DFT results

The (311) surface of rock-salt PbSe in Fm-3m was studied in r²SCAN+rVV10, where its γ_surf equals 0.48 J/m².

Within DFT-r2SCAN, Zr4IrGa in I422 is found to have a heat of formation of -0.59 eV atom⁻¹.

Sr4FeIrO8 in Cmmm was studied in DFT-r2SCAN, where its bulk modulus B_0 equals 129 GPa.

Na3FeO3 in Cc was studied in r²SCAN+U, where its max. atomic moment equals 3.69 Bohr magnetons, its spontaneous magnetization equals 0.00 T and its magnetic energy difference ΔE = E_other − E_FM (lowest-energy other order) equals -124 meV per magnetic atom.